Computed values

tetragonal Ge5SbY8 [I-4] by r2SCAN+rVV10 => bulk modulus 73 GPa
tetragonal Ga4Pt4Si3Zn [P-42m] by r2SCAN => computed band gap 0.00 eV
triclinic O12SnV4 [P-1] by HSE06 => computed band gap 3.65 eV
tetragonal AlCs3Cu2S8Sn2 [P422], (110) face by r2SCAN => surface energy 0.16 J/m²